Computed values

Compound  Space group  Case  Functional  Remark  Result
Ta5Nb3 intermetallic  P4/mmm  +0.75% biaxial strain in the (001) plane  SevenNet-l3i5 (machine-learned potential)  -  E(ε) − E(0) 1.055 meV atom⁻¹; mean in-plane stress (negative in compression) 1.220 GPa
CdGa2 intermetallic  I4/mmm  on the lattice of InGa2  DFT-HSE06  doubtful: it relaxed to a cell whose proportions differ from the given one's by over 8%  stiffness matrix element C13 36.52 GPa; stiffness matrix element C33 60.22 GPa; stiffness matrix element C44 3.94 GPa; Poisson's ratio (Voigt–Reuss–Hill average) 0.423; speed of sound (longitudinal, polycrystalline) 2.551 km/s; transverse sound velocity vt of the polycrystalline aggregate 0.930 km/s